Calculated properties

1. (101) surface of α-cristobalite SiO2 with 4.9 Q³ silanols/nm², band of the O-C stretch of CH3 bonded to O (mixed with the Hf-O stretch of O bonded to C and Hf; the highest in wavenumber of 3 such; one mode per cell) at the reacting site after the step O-H* + Hf(OMe)4 → O-Hf(OMe)3* + MeOH, computational cell 1.6 nm² in area: r²SCAN+rVV10 (remark: such values missed their lab check in r2SCAN+rVV10; the product may have lower forms) harmonic wavenumber 1213 cm-1, harmonic wavenumber with D in place of H 1210 cm-1
2. bare Si(001) slab with the (2×1) reconstruction, band of the wag of PH2 bonded to Ge (one mode per cell) at the reacting site after the step PH3(g) → PH2* + H* (at the two atoms of one dimer (bare Ge and bare Ge)), computational cell 2.4 nm² in area: r²SCAN+rVV10 (remark: the product may have lower forms) harmonic wavenumber 650 cm-1, harmonic wavenumber with D in place of H 481 cm-1
3. Ge, oxygen-hydrogen pair (O_i–H_i), at the measured lattice, charge +1, C2 symmetry, local vibrational mode: the 5th highest of 5: r2SCAN harmonic wavenumber 304 cm-1
4. (0001) face of beta-Si3N4 carrying 6.0 NH2 sites and 6.0 NH sites per nm², gain peak (mostly the Si-H stretch of SiH3 bonded to N; the lower in wavenumber of 2 such) in the infrared difference spectrum (after less before, reacting groups only, field normal to the surface, 20 cm-1 line width) of the step N-H* + SiH3(NiPr2) → N-SiH3* + HNiPr2, computational cell 1.5 nm² in area: r²SCAN+rVV10 (remark: such values missed their lab check in r2SCAN+rVV10; the product may have lower forms) harmonic wavenumber 2179 cm-1
5. hydroxylated monoclinic HfO2(-111), with 2.3 terminal OH and 2.3 bridging OH per nm², band of the bend of OH bonded to two Hf (the lower in wavenumber of 2 such; one mode per cell) at the reacting site before the step O-H* + SiMe2(NMe2)2 → O-SiMe2(NMe2)* + HNMe2, 1.3 nm² cell: PBEsol (remark: such values missed their lab check in r2SCAN+rVV10) harmonic wavenumber 1022 cm-1
6. 4H-CSi (P63mc), oxygen-oxygen pair (O_i–O_i), 4H polytype, charge 0, Cs symmetry, local vibrational mode: the 2nd highest of 4: RPBE at r²SCAN's lattice harmonic wavenumber 1062 cm-1